DFT results

Crystal; Method; Remark; Adatom-surface atom exchange rate per path at 25 °C [s⁻¹]; Adatom-surface atom exchange rate per path at 100 °C [s⁻¹]; Adatom-surface atom exchange rate per path at 250 °C [s⁻¹]; Adatom-surface atom exchange rate per path at 400 °C [s⁻¹]
lone Mo adatom on the Pt-alloyed Cu(100) surface, with Pt in 25% of top-layer sites; transition-state theory on PBEsol with r2SCAN+rVV10's prefactor; "not checked against measurements; functionals disagree on its spin; the added element's arrangement is assumed; the prefactor is assumed, and may be tenfold off"; 38000; 1.5e+06; 9.3e+07; 9.4e+08
lone Ru adatom on the Ir-alloyed Ta(110) surface, with Ir in 25% of top-layer sites; transition-state theory on RPBE with r2SCAN+rVV10's prefactor; "not checked against measurements; the added element's arrangement is assumed; the prefactor is assumed, and may be tenfold off"; 2.6; 680; 390000; 1.3e+07
lone Ru adatom on the Pd-alloyed W(110) surface, with Pd in 25% of top-layer sites; transition-state theory on RPBE with r2SCAN+rVV10's prefactor; "not checked against measurements; the added element's arrangement is assumed; the prefactor is assumed, and may be tenfold off"; 2e-10; 5.5e-06; 0.61; 390
lone Cu adatom on the Bi-alloyed Mo(110) surface, with Bi in 25% of top-layer sites; transition-state theory on r2SCAN+rVV10; "not checked against measurements; the added element's arrangement is assumed; the prefactor is assumed, and may be tenfold off"; 5.9e-08; 0.00067; 28; 10000
single ruthenium adatom on ruthenium (0001) with germanium on a quarter of the top-layer lattice sites; transition-state theory on r2SCAN+rVV10 with PBEsol's prefactor; "not checked against measurements; the slab's magnetism may be an artefact; the added element's arrangement is assumed; the prefactor is assumed, and may be tenfold off"; 0.046; 29; 46000; 2.7e+06